First-principles data

compound  symmetry  system  functional  remark  result
dehydrated amorphous SiO$_2$ surface exposing strained silicon atoms and bearing 1.4 free OH groups per square nanometer  -  surface Si atom (bonded to 4 O, and to Cl of the adsorbate; 1.5 Å below the adsorbate-free surface's top heavy atom) beside intact adsorbed AlMe2Cl, adsorbed at an areal density of 0.69/nm²  HSE06 ΔSCF on r2SCAN+rVV10 geometries  its lab check passed, but had no case like this; one small patch, and a learned potential made the glass; the surface is metastable, as it has a lower form; at best metastable, as a reacted form is lower  E$_B$(Si 2p3/2) (adsorbate-free surface E$_{vac}$ = 0, calibrated to one experimental line) 109.95 eV; binding energy offset of the silicon 2p3/2 photoemission peak from the substrate's own peak 1.10 eV
gaseous IrF2(NH2)  -  name: amidodifluoroiridium  B2GP-PLYP-D3(BJ)//ωB97X-D3(BJ)  -  singlet–triplet electronic energy gap (E$_T$ − E$_S$) 0.26 eV
OsYB$_2$  Pnma  r2SCAN cell and atomic positions, with c > a > b  hybrid DFT (HSE06)  -  product of bulk resistivity and electron mean free path for current along a, with constant mean free path 36.5 ×10⁻¹⁶ Ω m²; ρλ along the b axis at constant λ 46.4 ×10⁻¹⁶ Ω m²; ρλ along the c axis at constant λ 52.6 ×10⁻¹⁶ Ω m²; constant-mean-free-path ρλ (harmonic mean over the three principal axes) 44.2 ×10⁻¹⁶ Ω m²
amorphous Si$_3$N$_4$, surface groups: 4.3 NH$_2$/nm² + 4.3 NH/nm²  -  inhibitor layer of phenol (bound by phenol → C6H5O* + H*, opening a bond of the surface), A = 1.16 nm², θ = 0.9 molecules nm⁻²  r2SCAN+rVV10  one patch of a glass that a learned potential made; sensitive to the site; the slab has a lower form  E$_{HOMO}$ − E$_{vac}$ of the slab -4.76 eV; conduction-band edge of the slab with respect to the vacuum level -0.99 eV
HfSi$_2$  Cmcm  slip along [10-1] on the (010) plane, glide-plane interlayer distance 1.55 Å, c the shortest and b the longest cell axis  DFT (r2SCAN)  not checked against measurements  unstable stacking energy, atoms relaxed only perpendicular to the fault plane 1544 mJ/m²; fraction of the full slip at which the generalized stacking fault energy peaks, relaxed only along the normal 0.25; ideal shear strength (atoms relaxed only normal to the slip plane) 19.92 GPa
loss of one F atom from adsorbed TiF$_3$ to the surface, forming TiF$_2$* and F*, on Si-terminated TiSi$_2$ (C54) (111)  -  -  rev-vdW-DF2  this method missed its lab check; the saddle has no imaginary mode on a rigid slab  E$_{TS}$ − E$_{IS}$, with the adsorbed reactant as initial state 0.59 eV
ZnGaInO$_4$  P2/m  aluminum substituting for gallium adjacent to antisite zinc on the gallium sublattice, Ga and Zn ordered in rows, charge 0, spin 1/2, about Cs symmetry, nucleus: O with 1 Al at 1.84 Å and 2 Zn at 2.09 to 2.10 Å, with the most spin  hybrid DFT (HSE06)  -  PAW-sphere p spin population of the atom 0.630 electrons
Ti(0001) with 0.8×10¹⁴ cm⁻² Cl adsorbed on the terrace  -  etch step *TiCl + *Cl → TiCl2(g) (the Ti is an adatom, and takes Cl from the terrace), 1.19 nm² supercell  rev-vdW-DF2//r2SCAN+rVV10  not checked against measurements; its electronic state is in doubt; r2SCAN+rVV10's magnetism here may be an artefact; the saddle may be that of another motion  activation barrier 0.14 eV; reverse barrier height referenced to the adsorbed products 0.00 eV